Simulation summary

Within rev-vdW-DF2, an ultrathin sheet of NiCoBr$_{4}$ (space group C2/m) (1-layer) (remark: doubtful: the cells may be in different spin or electronic states, so their differences needn't come from the stated change) is found to have an EA of 5.95 eV.